First-principles data

LiTl2NpSe4 (P2/m) / r2SCAN+rVV10 / volume 26.7 Å^3/atom
GeAsP (P1) / r2SCAN+rVV10 / volume 22.3 Å^3/atom
Cu5PdCl12 (P-1) / r2SCAN+rVV10 / volume 21.6 Å^3/atom
Y3Ni2Cu4 (C2/m) / r2SCAN / volume 17.8 Å^3/atom
Rb2SnF8 (C2/m) / r2SCAN / volume 18.4 Å^3/atom
Ba6Te5 (C2/m) / r2SCAN+rVV10 / volume 46.1 Å^3/atom
Cs2Y2ZrSe6 (C2/m) / r2SCAN+rVV10 / volume 33.0 Å^3/atom
SrCaAu2Al2 (P-3m1) / r2SCAN / volume 23.8 Å^3/atom